crystal	space group	system	theory	remark	result
CrMn2Si	Fm-3m, cubic	at the lattice parameters of WMn2Si	DFT (r2SCAN)	doubtful	average nearest-neighbour interatomic distance 2.492 Å; mean bond length between the Cr site and its 8 nearest neighbours 2.492 Å
indium gallium zinc oxide	R3m, rhombohedral	+3% [0001]/[11-20] shear strain	DFT (r2SCAN)	-	average nearest-neighbour interatomic distance 1.985 Å; distance from zinc to the closest atom in its first coordination shell 1.976 Å; maximum distance from Zn to its first-shell neighbors 2.000 Å
Rb2ZnF4	I4/mmm	on the lattice of Rb2CdF4	DFT (r2SCAN)	-	average nearest-neighbour interatomic distance 2.305 Å; mean bond length between the Zn site and its 6 nearest neighbours 2.125 Å
Ti3Cu4Si2	P-62m, hexagonal	at the lattice parameters of Ti3Cu4Ge2	DFT (r2SCAN)	-	average nearest-neighbour interatomic distance 2.437 Å; mean bond length between the Si site and its 9 nearest neighbours 2.561 Å
Ti4AgAl5	P4/mmm, tetragonal	at the lattice parameters of Ni4AgAl5	DFT (r2SCAN)	-	average nearest-neighbour interatomic distance 2.541 Å; mean bond length between the Ti site and its 8 nearest neighbours 2.542 Å
Au4Al3	Immm, orthorhombic	at the lattice parameters of Pd4Al3	DFT (r2SCAN)	-	average nearest-neighbour interatomic distance 2.609 Å; mean bond length between the Au site and its 12 nearest neighbours 2.772 Å
CsAgCdO2	C2/m, monoclinic	at the lattice parameters of CsNaCdO2	hybrid DFT (HSE06)	-	average nearest-neighbour interatomic distance 2.392 Å; mean bond length between the Ag site and its 4 nearest neighbours 2.398 Å
ordered NaAlS0.5Te0.5Se	C2, monoclinic	at the lattice parameters of Ag2Al2STeSe2	DFT (r2SCAN)	-	average nearest-neighbour interatomic distance 2.403 Å; mean bond length between the Na site and its 4 nearest neighbours 2.758 Å
MgHfPt4Zn2	P4/mmm, tetragonal	at the lattice parameters of MgHfRh4Zn2	DFT (r2SCAN)	-	average nearest-neighbour interatomic distance 2.648 Å; mean bond length between the Pt site and its 8 nearest neighbours 2.661 Å
ScGa5N6	P3m1, trigonal	at the lattice parameters of ScAl5N6	DFT (r2SCAN)	-	average nearest-neighbour interatomic distance 1.914 Å; mean bond length between the Ga site and its 4 nearest neighbours 1.915 Å
TiPt3In2	P4/mmm	on the lattice of TiRh3In2	DFT (PBEsol)	-	average nearest-neighbour interatomic distance 2.701 Å; mean first-shell distance at the Pt site 2.854 Å
Ba2CuAuO4	P4/mmm, tetragonal	-3% (100) biaxial strain, out-of-plane dimension fixed	DFT (PBEsol)	-	average nearest-neighbour interatomic distance 2.102 Å; distance from copper to the closest atom in its first coordination shell 1.843 Å; maximum distance from Cu to its first-shell neighbors 1.900 Å
β-stannous telluride	-	+2% (111) biaxial strain, out-of-plane dimension fixed	DFT (PBEsol)	-	average nearest-neighbour interatomic distance 3.177 Å; distance from tin to the closest atom in its first coordination shell 3.177 Å; maximum distance from Sn to its first-shell neighbors 3.177 Å
cubic perovskite potassium metatantalate	-	+2.4% [110]/[001] shear strain	DFT (PBEsol)	-	average nearest-neighbour interatomic distance 2.153 Å; distance from oxygen to the closest atom in its first coordination shell 1.993 Å; maximum distance from O to its first-shell neighbors 1.993 Å
Sr2FeCuO6	R-3, rhombohedral	at the lattice parameters of Sr2FeAuO6	DFT (PBEsol)	-	average nearest-neighbour interatomic distance 2.057 Å; mean bond length between the Cu site and its 6 nearest neighbours 2.037 Å
Mo2TiSi3	Amm2, orthorhombic	uniaxially strained by +1.5% along [010], zero transverse strain	DFT (r2SCAN)	-	average nearest-neighbour interatomic distance 2.626 Å; distance from molybdenum to the closest atom in its first coordination shell 2.605 Å; maximum distance from Mo to its first-shell neighbors 3.250 Å
Cs2AgRhCl6	Fm-3m	on the lattice of Cs2KRhCl6	DFT (r2SCAN)	-	average nearest-neighbour interatomic distance 2.736 Å; mean bond length between the Ag site and its 6 nearest neighbours 2.909 Å
Fe2CuAl3	P4/mmm	+1.5% uniaxial strain along [110], other dimensions held	DFT (PBEsol)	-	average nearest-neighbour interatomic distance 2.453 Å; distance from aluminum to the closest atom in its first coordination shell 2.415 Å; maximum distance from Al to its first-shell neighbors 3.074 Å
AlN	Fm-3m	+1% biaxial strain in the (001) plane, other dimensions held	DFT (r2SCAN)	-	average nearest-neighbour interatomic distance 2.017 Å; distance from nitrogen to the closest atom in its first coordination shell 2.017 Å; maximum distance from N to its first-shell neighbors 2.037 Å
hafnium germanate	I41/amd, tetragonal	at the lattice parameters of HfSiO4	DFT (r2SCAN)	-	average nearest-neighbour interatomic distance 1.763 Å; mean bond length between the Ge site and its 4 nearest neighbours 1.702 Å
ScAgO	P4/nmm, tetragonal	at the lattice parameters of LuAgO	DFT (PBEsol)	-	average nearest-neighbour interatomic distance 2.319 Å; mean bond length between the Sc site and its 4 nearest neighbours 2.094 Å
ordered ScSi0.5Ge0.5S3	R3, rhombohedral	at the lattice parameters of Sc2SiGeSe6	r2SCAN+D3(BJ)	-	average nearest-neighbour interatomic distance 2.301 Å; mean first-shell distance at the S site 2.217 Å
MgBi2Te4	R-3m, rhombohedral	+1.2% [0001]/[1-100] shear strain	r2SCAN+D3(BJ)	-	average nearest-neighbour interatomic distance 3.001 Å; distance from bismuth to the closest atom in its first coordination shell 3.031 Å; maximum distance from Bi to its first-shell neighbors 3.277 Å
Ba2CaSb2	P-3m1	on the lattice of Ba2SrSb2	DFT (PBEsol)	-	average nearest-neighbour interatomic distance 3.430 Å; mean bond length between the Ca site and its 12 nearest neighbours 3.774 Å